Computed values

## bilayer Li3TeO3(OH)
r²SCAN+rVV10 results
remark: this method failed a lab check: normal stiffness
interfacial normal stiffness: 63.0 GPa/nm

## yttrium hexaboride (110) on a magnesium oxide (100) substrate, coincidence cell 2
r²SCAN+rVV10 results
shortest nearest-neighbor distance across the interface: 1.51 Å
dipole-induced potential shift at the interface: 3.03 eV

## zirconium ditelluride (0001) on a Nb2Se3(10-1) substrate
r²SCAN+rVV10 results
separation work: 0.342 J m-2
shortest nearest-neighbor distance across the interface: 3.36 Å
work function difference (ZrTe2 minus Nb2Se3): 0.176 eV

## cubic scandium thallium oxide Sc6Tl2O (space group Fm-3m), (110) surface
r²SCAN results
E_surf: 1.3 J m-2

## tetragonal Sc4CN3 (space group P4/mmm)
r²SCAN results
average volume per atom: 12 Å3/atom

## magnesium tungstate (010)/ZnO2H2(001) stack
r²SCAN+rVV10 with HSE06 band edges results
barrier height for holes going from MgWO4 to ZnO2H2: -0.409 eV
barrier height for electrons going from ZnO2H2 to MgWO4: -0.518 eV

## rhombohedral lanthanum aluminate (10-14)/La3TaO7(001) stack
r²SCAN+rVV10 with HSE06 band edges results
barrier height for holes going from LaAlO3 to La3TaO7: -0.557 eV
barrier height for electrons going from La3TaO7 to LaAlO3: -0.241 eV

## barium oxide (100)/tetragonal barium titanate (110) stack, coincidence cell 2
r²SCAN+rVV10 with HSE06 band edges results
barrier height for holes going from BaO to BaTiO3: 1.66 eV
barrier height for electrons going from BaTiO3 to BaO: 1.61 eV

## Ti9C4 (space group P31m), compare: mixture
GGA-PBEsol results
V_0 (PBEsol): 13.17 Å3/atom
formation energy calculated with the PBEsol functional: -0.595 eV per atom
maximum local magnetic moment (PBEsol): 0.00 μ_B

## Fm-3m TiN(100) on P4/mmm BaNb7O9(001)
r²SCAN+rVV10 results
separation work: 2.50 J m-2
shortest nearest-neighbor distance across the interface: 2.11 Å
work function difference (TiN minus BaNb7O9): -0.239 eV

## P4/nmm ZrS(001) on Fm-3m MgO(100)
r²SCAN+rVV10 results
remark: this method failed a lab check: work of separation
separation work: 0.451 J m-2

## zirconium nitride (100) on an yttrium phosphide (100) substrate
r²SCAN+rVV10 results
separation work: 1.28 J m-2
shortest nearest-neighbor distance across the interface: 2.75 Å
work function difference (ZrN minus YP): -1.93 eV